Computed values

Crystal, Symmetry, Case, Functional, Result
Y₁₀Sb₃Te₃, P6̄2m, face: (0 0 1), "a learned potential, on slabs that it relaxed and DFT didn't", "area-weighted surface energy of the Wulff shape (MLIP-relaxed slabs, no DFT relaxation) 1.05 J m-2; surface area share of the dominant form in the equilibrium morphology (slabs relaxed by ML potential, not DFT) 39 %; flatness of the equilibrium crystal shape from slabs relaxed with a machine-learning potential rather than DFT 1.01; elongation of the Wulff polyhedron based on surface slabs relaxed by a machine-learned force field instead of DFT 1; sphericity Ψ of the Wulff construction from slabs optimized with a machine-learned interatomic potential and not with DFT 0.96; A({001})/A_total in the Wulff construction (slabs relaxed by MLIP only, not DFT) 4.1 %"
gold fluoride (Au₃F₈), P2₁/c, -, "a learned potential, on slabs that it relaxed and DFT didn't", "area-weighted surface energy of the Wulff shape (MLIP-relaxed slabs, no DFT relaxation) 0.25 J m-2; surface area share of the dominant form in the equilibrium morphology (slabs relaxed by ML potential, not DFT) 45 %; flatness of the equilibrium crystal shape from slabs relaxed with a machine-learning potential rather than DFT 2.2; elongation of the Wulff polyhedron based on surface slabs relaxed by a machine-learned force field instead of DFT 1.09; sphericity Ψ of the Wulff construction from slabs optimized with a machine-learned interatomic potential and not with DFT 0.79"
half-Heusler yttrium palladium bismuthide, -, -, "a learned potential, on slabs that it relaxed and DFT didn't", "area-weighted surface energy of the Wulff shape (MLIP-relaxed slabs, no DFT relaxation) 1.282 J m-2; surface area share of the dominant form in the equilibrium morphology (slabs relaxed by ML potential, not DFT) 47 %; flatness of the equilibrium crystal shape from slabs relaxed with a machine-learning potential rather than DFT 1; elongation of the Wulff polyhedron based on surface slabs relaxed by a machine-learned force field instead of DFT 1; sphericity Ψ of the Wulff construction from slabs optimized with a machine-learned interatomic potential and not with DFT 0.95"
gadolinium yttrium oxide (Gd₃YO₆), R3̄, -, "a learned potential, on slabs that it relaxed and DFT didn't", "area-weighted surface energy of the Wulff shape (MLIP-relaxed slabs, no DFT relaxation) 1.41 J m-2; surface area share of the dominant form in the equilibrium morphology (slabs relaxed by ML potential, not DFT) 21 %; flatness of the equilibrium crystal shape from slabs relaxed with a machine-learning potential rather than DFT 1.04; elongation of the Wulff polyhedron based on surface slabs relaxed by a machine-learned force field instead of DFT 1; sphericity Ψ of the Wulff construction from slabs optimized with a machine-learned interatomic potential and not with DFT 0.949"